Computed values

Q: What does HSE06 hybrid DFT give for cubic Br6Cs2U (111) (space group #225) (thickness t = 6.4 Å)?
A: The ionization potential is 6.28 eV.

Q: What does r2SCAN meta-GGA give for the (100) surface of CdHg4Se3Te2 (space group Imm2) (6.7 Å film)?
A: The calculated smallest direct gap is 0.781 eV.

Task: estimate the r2SCAN meta-GGA result for hexagonal GeTi2 (10-10) (space group #194) (thickness t = 11.6 Å).
Answer: work function 4.13 eV

Task: estimate the DFT (PBEsol) result for Ni3AuSn2Bi (space group P1).
Answer: density of states within about 0.4 eV of the Fermi level 0.517 states/eV per atom

Task: estimate the HSE06 hybrid DFT result for Y replacing W in D019 Ir3W (16.7% Y doping).
Answer: density of states within about 0.4 eV of the Fermi level 0.356 states/eV per atom

Task: estimate the HSE06 hybrid DFT result for Se replacing Br (next to 2 Ca) in monoclinic Br4CaRb2 (space group #12) (1 in every 20 substituted).
Answer: calculated widest gap near the Fermi level 2.722 eV, calculated gap between filled and empty levels 2.063 eV and net spin moment of the cell 1 μB

Task: estimate the r2SCAN meta-GGA result for a neutral Cd monovacancy (site 1 of 6) in orthorhombic ordered CdS0.875Se0.125 (space group #25) (32 atoms per supercell).
Answer: calculated widest gap near the Fermi level 1.545 eV and calculated gap between filled and empty levels 0.000 eV

Q: What does PBEsol+D3(BJ) give for tetragonal As2LaU (110) (space group #123) (thickness t = 5.9 Å) (remark: doubtful: it includes the strain energy of another functional's geometry)?
A: The surface energy is 1.27 J/m².

Task: estimate the HSE06 hybrid DFT result for Cl replacing B in monoclinic BRu2Si2Y2 (space group #12) (1 in every 4 substituted) (remark: doubtful: it includes the strain energy of another functional's geometry).
Answer: substitution energy 1.35 eV

Task: estimate the DFT (PBEsol) result for a neutral Al monovacancy (4-fold site) in orthorhombic AlSr (space group #63) (32 atoms per supercell).
Answer: density of states within about 0.4 eV of the Fermi level 0.716 states/eV per atom

Q: What does HISS give for tetragonal As2BaIrRu (space group #119)?
A: The calculated band gap is 0.00 eV.

Task: estimate the HSE06 hybrid DFT result for trigonal Co6Si6Ti (space group #162).
Answer: density of states within about 0.4 eV of the Fermi level 0.226 states/eV per atom, spin polarisation near the Fermi level -5.38 % and largest spin moment on one atom 0.670 μB

Q: What does HSE06+D3(BJ) give for an atomically thin sheet of monoclinic ordered HfS1.75Se0.25 (space group #8) (1 ML)?
A: The calculated band gap is 1.88 eV.

Q: What does r2SCAN meta-GGA give for neutral interstitial O in orthorhombic CuScSe4Zr (space group #74) (28 atoms per supercell)?
A: The largest shift of a host atom is 0.693 Å.

Q: What does rev-vdW-DF2 give for monoclinic Ga6SSe3Te2 (space group #8)?
A: The formation energy is -0.49 eV per atom.

Q: What does HSEsol give for tetragonal Co4GaMn3 (100) (space group #139) (thickness t = 4.0 Å) (remark: doubtful: it includes the strain energy of another functional's geometry)?
A: The surface energy is 1.60 J/m².

Task: estimate the SevenNet-0 (machine-learned potential) result for orthorhombic CaCu2Ga4Y (space group #38).
Answer: volume 18.2 Å³ per atom

Q: What does r2SCAN+D3(BJ) give for a neutral O monovacancy (5-fold site) in orthorhombic O3SrTc (space group #74) (30 atoms per supercell)?
A: The density of states within about 0.4 eV of the Fermi level is 0.478 states/eV per atom.

Task: estimate the GAM result for a (110)-cut slab of ordered Mg0.5Zn0.5Te (~11 Å thick, outermost Te replaced by Se).
Answer: ionization potential 5.21 eV

Q: What does r2SCAN+D3(BJ) give for an atomically thin sheet of trigonal F2O6P2Ti (space group #147) (2 ML)?
A: The ionization potential is 8.81 eV.

Task: estimate the r2SCAN meta-GGA result for monoclinic AgBa2Cu3O4 (space group #12).
Answer: mean distance from Cu to its 2 nearest neighbours 1.831 Å and mean distance from Ag to its 2 nearest neighbours 2.091 Å

Task: estimate the DFT (PBEsol) result for orthorhombic Au4CsP2Rb (space group #22).
Answer: median energy of the optical transitions 2.313 eV

Task: estimate the DFT (PBEsol) result for tetragonal ordered NbW0.8Mo0.2 (110) (space group #123) (thickness t = 4.5 Å).
Answer: calculated band gap 0.00 eV

Q: What does r2SCAN-L give for a neutral Al vacancy (site 1 of 6) in NiCu3Al6 (space group P3m1) (30-atom cell, from the pure elements) (remark: doubtful: it includes the strain energy of another functional's geometry)?
A: The formation energy is 1.15 eV.